{"formula": "four-layer Aurivillius SrBi4Ti4O15", "sg": "Cmc2_1, no. 36", "xc": "r²SCAN", "closest Ti–O contact distance [Å]": 1.76, "closest Bi–O contact distance [Å]": 2.18, "closest Sr–O contact distance [Å]": 2.51}